We ran DFT-PBEsol on Mn<sub>3</sub>Ni<sub>3</sub>Sn<sub>2</sub> (space group Amm2) (ε<sub>biax</sub> = -1.2% in the (001) plane) and found that its longest distance from Ni to its first shell of neighbours is 2.932 Å and its strain normal to the (001) plane is 1.226 %.

We ran DFT-PBEsol on Fe3NiB4 (space group Imm2) (+1.2% biaxial strain in the (010) plane) and found that its longest distance from Ni to its first shell of neighbours is 2.181 Å and its strain normal to the (010) plane is -1.195 %.

We ran DFT-PBEsol on ordered CoNiAs<sub>1.5</sub>P<sub>0.5</sub> (space group Pmm2) (at p = 10 GPa) and found that its longest distance from Ni to its first shell of neighbours is 2.480 Å and its change in volume is -4.921 %.

We ran DFT-PBEsol on TiPt2NiSi4 (space group Pm) (+2% biaxial strain in the (010) plane) and found that its longest distance from Ni to its first shell of neighbours is 2.476 Å and its strain normal to the (010) plane is -2.939 %.

We ran DFT-PBEsol on Ni3Sn4 (space group C2/m) (+1.6% biaxial strain in the (010) plane) and found that its longest distance from Ni to its first shell of neighbours is 2.780 Å and its strain normal to the (010) plane is -1.607 %.

When AgCu4NiSn2 (space group Amm2) is calculated with DFT-PBEsol, the longest distance from Ni to its first shell of neighbours is 2.864 Å.

When Ru2IrNi (space group P2/m) (at 5 GPa) is calculated with DFT-PBEsol, the longest distance from Ni to its first shell of neighbours is 2.641 Å and the change in volume is -1.475 %.

When E-phase TiNiSi is calculated with DFT-PBEsol, the longest distance from Ni to its first shell of neighbours is 2.867 Å.